First-principles data

T′-La2CuO4 (100), 7.9 Å thick film by PBEsol → surface formation energy 1.08 J/m^2
Sr2ZrRuO6 (I4/m), N substituting for O (6-fold site), 16.7% N by r²SCAN (remark: doubtful) → c lattice constant 8.239 angstrom
As8 Au5 Pt3 Sr8 (#38) by r²SCAN (remark: doubtful) → density of electronic states g(E) within roughly 0.4 eV on either side of the Fermi level 0.217 states/eV per atom
C2 Si1 Ti1 (11-20) (#160), 4.8 Å thick film by HSE06 → computed lowest direct bandgap 0.878 eV
wurtzite ZnO (10-10), 14.2 Å thick film by PBE → surface formation energy 0.85 J/m^2
Al1 O4 Sc1 Zn1 (#160) by SevenNet-0 (machine-learned potential) → polycrystalline shear modulus in the Voigt-Reuss-Hill approximation 63.33 GPa, VRH Young's modulus 168.6 GPa, elastic stiffness coefficient c11 250.6 GPa, elastic stiffness coefficient c12 126.2 GPa, elastic stiffness coefficient c13 117.6 GPa, elastic stiffness coefficient c33 272.9 GPa
ordered ZnSn0.5Si0.5N2 (#7) by HSE06@PBE → computed energy gap 2.91 eV
ZrTiO4 (P21), (001) surface, 15.4 Å film by r²SCAN → mean nearest-neighbour distance 1.977 angstrom, slab thickness between the outermost nuclei 14.49 angstrom, shortest nearest-neighbor distance 1.878 angstrom